Computed values

[GLLB-SC] zircon-type VBiO₄, uniaxial strain ∥ [110]: +1.2%: orientationally averaged effective hole mass (harmonic average) = 0.885 m0
[DFT-PBE] chalcopyrite-type ZnGeP₂: orientationally averaged effective hole mass (harmonic average) = 0.176 m0 [lab value: hole mass 0.5 m_e (chalcopyrite)]
[DFT (LDA)] cubic MoBr₆ in Im3̄m: orientationally averaged effective hole mass (harmonic average) = 2.100 m0
[DFT-PBEsol] rhombohedral AlInMg₃O₆ in R3m (remark: doubtful): orientationally averaged effective hole mass (harmonic average) = 2.109 m0
[GLLB-SC] monoclinic VMgAsO₆ in Cm, at a pressure of 4.5 GPa (remark: doubtful): orientationally averaged effective hole mass (harmonic average) = 2.585 m0
[DFT-r2SCAN] orthorhombic AlScYN₃ in Imm2: orientationally averaged effective hole mass (harmonic average) = 0.432 m0
[DFT-PBE] rhombohedral ScYB₂O₆ in R3̄, +1% biaxial strain parallel to (0001): orientationally averaged effective hole mass (harmonic average) = 1.685 m0, strain energy per atom = 1.854 meV per atom, mean in-plane stress (negative in compression) = 2.851 GPa
[optB88-vdW] CdZnIn4O8 in F-43m (remark: doubtful): orientationally averaged effective hole mass (harmonic average) = 3.528 m0